At the HSE03 level, Zr on the W site (Zr_W) (next to 6 Si, 2 Ti and 4 W) in tungsten titanium vanadium silicide W2Ti3V3Si8 in Pmm2, no. 25 (1 in 4) shows a DOS within ~0.4 eV of EF of 0.397 states/eV per atom.